Calculated properties

[MACE-MPA-0 (machine-learned potential)] tetragonal GaInP2 [P-4m2], on the lattice of InGaAs2: bulk elastic modulus = 40 GPa
[DFT-PBEsol] GaBNP [P3m1]: bulk elastic modulus = 167 GPa
[SevenNet-0+D3(BJ) (machine-learned potential)] cubic O8SiSnZn4 [F-43m]: bulk elastic modulus = 167 GPa
[PET-OMat-S (machine-learned potential)] AlB4N4P [R3m]: bulk elastic modulus = 246 GPa
[PET-OMat-S (machine-learned potential)] L12 LaPd3 [Pm-3m]: bulk elastic modulus = 107 GPa
[DFT-PBE] MgCdZn2Te4 [P3m1]: bulk elastic modulus = 38 GPa
[PET-MAD-S 1.6 (machine-learned potential)] tetragonal CdS2Zn [P-4m2], on the lattice of CdZnSe2: bulk elastic modulus = 34 GPa
[DFT-PBE] orthorhombic CoNbRu5Ta [Immm]: bulk elastic modulus = 267 GPa
[PET-MAD-S 1.6 (machine-learned potential)] monoclinic Al4AsP2Sb [Cm]: bulk elastic modulus = 67 GPa
[PET-MAD-S 1.6 (machine-learned potential)] Sc4YN5 [R-3m]: bulk elastic modulus = 181 GPa
[PET-OMat-S (machine-learned potential)] hexagonal Cd5Pt5Sr2 [P-6m2]: bulk elastic modulus = 81 GPa
[DFT-PBEsol] cubic CuInLi2 [Fm-3m]: bulk elastic modulus = 46 GPa
[rigid-ion Morse (force field)] cubic CaTiO3 (calcium titanium oxide) [Pm-3m], on the lattice of SrTiO3: bulk elastic modulus = 134 GPa [measured: unstrained CaTiO3 (perovskite, Pnma): bulk modulus = 177 GPa (adiabatic)]
[DFT (LDA)] 3C-SiC [F-43m]: bulk elastic modulus = 228 GPa [measured: bulk modulus = 224 GPa (β (cubic))]
[PET-OMat-S (machine-learned potential)] rhombohedral Au3Pt4 [R3m]: bulk elastic modulus = 189 GPa
[MACE-MPA-0 (machine-learned potential)] MnFePtNi5 [P4/mmm]: bulk elastic modulus = 196 GPa
[MACE-MPA-0 (machine-learned potential)] Ga2NP [P3m1]: bulk elastic modulus = 82 GPa
[DFT-PBEsol] wurtzite aluminum antimonide [P63mc]: bulk elastic modulus = 54 GPa [measured: AlSb (zincblende, F-43m): bulk modulus = 58.2 GPa]
[PET-OMat-S+D3(BJ) (machine-learned potential)] orthorhombic AlGa4In2Sb7 [Imm2]: bulk elastic modulus = 48 GPa
[MACE-MPA-0 (machine-learned potential)] monoclinic O8TaTi3 [P2/m]: bulk elastic modulus = 174 GPa
[PET-OMAD-S (machine-learned potential)] orthorhombic Al6VY [Cmmm], Amm2 order with 80% unlike pairs: bulk elastic modulus = 94 GPa
[SevenNet-0 (machine-learned potential)] NaLaZr2O6 [Pmm2]: bulk elastic modulus = 125 GPa
[PET-OMat-S (machine-learned potential)] cubic Cl8Li6Mn [Fm-3m]: bulk elastic modulus = 26 GPa
[SevenNet-l3i5 (machine-learned potential)] tetragonal NbO6Sr2Zr [P4/mmm]: bulk elastic modulus = 155 GPa